Calculated properties

We ran r²SCAN+rVV10 on In3MgK3Cl8 [R-3m, no. 166] and found that its occupied Cl 3p band center relative to the valence band maximum is -2.45 eV.

When Bi5AgSe8 [F-43m, no. 216] is calculated with r²SCAN+rVV10, the occupied Se 4p band center relative to the valence band maximum is -2.13 eV.